r²SCAN run on anatase TiO2 (I41/amd) doped with Sn on 6.25% of the Ti sites (1.8×10²¹ cm⁻³), neutral dopants on a regular lattice, r2SCAN cell of the dopant-free crystal (remark: not checked against measurements) finished: mean linear lattice strain if the cell were freed = 0.459 %, lattice strain along c if the cell were freed = 0.902 %, lattice strain perpendicular to c if the cell were freed = 0.238 %, linear lattice strain per dopant density = 2.51 Å³, computed change in the band gap from the dopants' lattice strain alone = 0.009 eV
r²SCAN run on ZnS in the cubic F-43m structure with 6.25% of the S atoms replaced by Cl (1.6×10²¹ cm⁻³), neutral dopants on a regular lattice, r2SCAN cell of the dopant-free crystal (remark: not checked against measurements; rough, as the carriers share unlike valleys) finished: mean linear lattice strain if the cell were freed = 0.684 %, linear lattice strain per dopant density = 4.28 Å³, computed change in the band gap from the dopants' lattice strain alone = -0.095 eV
r²SCAN run on InAlP2 in the P-4m2 structure with 3.12% substitution of In by C (3.4×10²⁰ cm⁻³), ordered alloy, periodic array of neutral dopants, at the undoped r2SCAN lattice, site symmetry m (remark: not checked against measurements; another form is close in energy, and other methods may prefer it) finished: mean linear lattice strain if the cell were freed = -0.308 %, lattice strain along c if the cell were freed = -0.344 %, lattice strain perpendicular to c if the cell were freed = -0.291 %, linear lattice strain per dopant density = -9.07 Å³, computed change in the band gap from the dopants' lattice strain alone = -0.014 eV
r²SCAN run on anatase TiO2 (I41/amd) with Ce on 3.12% of the Ti sites (9.1×10²⁰ cm⁻³), periodic array of neutral dopants, at the undoped r2SCAN lattice (remark: not checked against measurements) finished: mean linear lattice strain if the cell were freed = 0.548 %, lattice strain along c if the cell were freed = 0.958 %, lattice strain perpendicular to c if the cell were freed = 0.343 %, linear lattice strain per dopant density = 5.99 Å³, computed change in the band gap from the dopants' lattice strain alone = 0.004 eV